## gaseous ZrCl(NMe2)⁺, doublet, cation of: chloro(dimethylamido)zirconium
ωB97X-D3(BJ) results
Zr–Cl separation: 2.274 Å
Zr–N separation: 1.931 Å
Cl–Zr–N angle: 107 °

## α-cristobalite SiO2(101) with 4.9 single silanols per nm², C atom (in C6H17HfN2; bonded to 2 H, N and C; one of 2 alike) of the adsorbed product of the step O-Hf(NEtMe)3* + H2 → O-HfH(NEtMe)2* + HNEtMe (earlier: Hf(NEtMe)4 binds at O-H and loses NEtMe as HNEtMe), coverage 0.61 per nm²
HSE06 ΔSCF on r2SCAN+rVV10 geometries results
remark: not checked against measurements; the product may have lower forms
ΔBE(C 1s) vs. gas-phase TEMAHf (reference C bonded to 2 H, N and C): -0.23 eV

## Al3 Pt2 [P-3m1], C$_\text{i}$ defect
DFT-r2SCAN results
remark: not checked against measurements
formation energy above that of the most favorable C site, at the Pt-rich extreme where the formation energy of a native defect falls to zero: 0.00 eV
formation energy above that of the most favorable C site, at the Al-rich extreme where the formation energy of a native defect falls to zero: 1.69 eV
relative formation energy of C (most stable site = 0) at chemical potentials midway between the two limits: 0.39 eV

## amorphous mixed oxide of indium, gallium and zinc in the atomic proportions 10:1:1, O atom (bonded to 4 In; to 3 In without the defect; 2.41 Å from the defect) at interstitial H (charge -1; as H on metal; nearest metals In at 1.9 Å, In at 2.2 Å, In at 2.6 Å, In at 3.2 Å and In at 3.3 Å)
LAK on r2SCAN geometries results
remark: such values missed their lab check; a learned potential made the glass; usually not the lowest form at this charge
nuclear quadrupole coupling constant C_Q of ¹⁷O: 2.15 MHz